Simulation summary

| crystal | functional | remark | barrier height Φ_Bn [eV] | barrier height Φ_Bp [eV] |
|---|---|---|---|---|
| MgRh on top of β-Ga2O3(001) | r2SCAN with HSE06 band edges | this method failed its lab check | -0.16 | 4.34 |